Simulation summary

We ran DFT-PBEsol on MnCr2O4 in I41md (+3% biaxial strain in the (100) plane) and found that its net magnetic moment μ is 0.00 Bohr magnetons per atom. As measured, unstrained MnCr2O4 (spinel, Fd-3m) has a saturation moment per atom of 0.171 μB (4 K).
When hexagonal AgCo in P6_3/mmc (constrained to the CoPd lattice) is calculated with DFT (LDA), the net magnetic moment μ is 0.75 Bohr magnetons per atom.
When cubic Zn3Ti2Sb4 in P-43m (at p = 1 GPa) is calculated with DFT-PBEsol, the net magnetic moment μ is 0.21 Bohr magnetons per atom.
When trigonal ReSnS4 in P3m1 is calculated with DFT (LDA), the net magnetic moment μ is 0.09 Bohr magnetons per atom.
When CoCu in P-6m2 (-0.8% biaxial strain in the (11-20) plane) is calculated with WC, the net magnetic moment μ is 0.83 Bohr magnetons per atom.
We ran DFT-PBE on orthorhombic CrYO3 in Pnma (AFM stacking of FM (001) layers) and found that its net magnetic moment μ is 0.00 Bohr magnetons per atom.
When LiRh3Co2O8 in R3m is calculated with DFT-r2SCAN, the net magnetic moment μ is 0.28 Bohr magnetons per atom.
When tetragonal Mn4Na4PAs3 in P4mm (+1.6% biaxial (100) strain at constant perpendicular cell length) is calculated with DFT-PBEsol, the net magnetic moment μ is 0.00 Bohr magnetons per atom.
We ran PBE+D3(BJ) on trigonal VW3S6Se2 in P3m1 and found that its net magnetic moment μ is 0.06 Bohr magnetons per atom.
We ran optB88-vdW on ZrRu2N3 in I4/mmm (on the lattice of ZrNb2N3) and found that its net magnetic moment μ is 0.22 Bohr magnetons per atom.
We ran DFT-PBE on orthorhombic PdCo4 in Cmcm (under uniaxial strain of +3% in the [100] direction, other dimensions fixed) and found that its net magnetic moment μ is 1.48 Bohr magnetons per atom.
We ran DFT-PBE on monoclinic InAgCo2As7 in P2_1/m and found that its net magnetic moment μ is 0.00 Bohr magnetons per atom.
We ran DFT (LDA) on trigonal VTiI6 in P-31m (uniaxially strained by +0.5% along [0001]) and found that its net magnetic moment μ is 0.30 Bohr magnetons per atom.
We ran optB88-vdW on monoclinic MnPS3 in C2/m and found that its net magnetic moment μ is 0.00 Bohr magnetons per atom.
When monoclinic Co5Ir in C2/m (uniaxially strained by +1% along [100]) is calculated with DFT-PBEsol, the net magnetic moment μ is 1.35 Bohr magnetons per atom.
When monoclinic WMnO4 in P2/c (+4.5% biaxial (100) strain at constant perpendicular cell length) is calculated with DFT-PBE, the net magnetic moment μ is 0.83 Bohr magnetons per atom.
We ran DFT-PBE on orthorhombic Mn2SrO3 in Cmmm and found that its net magnetic moment μ is 1.17 Bohr magnetons per atom.
We ran DFT-PBEsol on Ta4VCr2N7 in C2/m (remark: doubtful) and found that its net magnetic moment μ is 0.22 Bohr magnetons per atom.
We ran DFT (LDA) on cubic SnNiAg2 in Fm-3m (constrained to the Cu2NiSn lattice) and found that its net magnetic moment μ is 0.00 Bohr magnetons per atom.
When hexagonal MoLa2N2O2 in P-6m2 (at p = 5 GPa) is calculated with revPBE (remark: doubtful), the net magnetic moment μ is 0.16 Bohr magnetons per atom.
When tetragonal Co2Zr7Hf2As4 in P4/mbm is calculated with DFT-PBE, the net magnetic moment μ is 0.00 Bohr magnetons per atom.
We ran rev-vdW-DF2 on cubic CrSe2 in Fd-3m and found that its net magnetic moment μ is 0.73 Bohr magnetons per atom.
When VCrO4-III (uniaxially strained by -0.5% along [001]) is calculated with DFT-PBE, the net magnetic moment μ is 0.50 Bohr magnetons per atom.
We ran DFT-HSE06 on trigonal SnVS4 in P-3m1 and found that its net magnetic moment μ is 0.17 Bohr magnetons per atom.